DFT results

crystal & case & theory & remark & result \\
\hline
gaseous AlMe2I⁺ & doublet, cation of: iododimethylaluminium & ωB97X-D3(BJ) & - & distance from central Al to ligand C 1.920 angstrom; distance between Al and I 2.668 angstrom; bond angle ∠(C–Al–C) 149 °; smallest ∠(C–Al–I) 105 °; largest angle subtended at Al by C and I 106 ° \\
isolated Cu⁰–Nb⁰ atom pair & lowest-lying state found, central collision (b = 0), energy in the centre-of-mass frame & scalar-relativistic r²SCAN & not checked against measurements & minimum interatomic separation R$_{min}$ in a collision at 1000 eV 0.604 angstrom; minimum interatomic separation R$_{min}$ in a collision at 3000 eV 0.4256 angstrom \\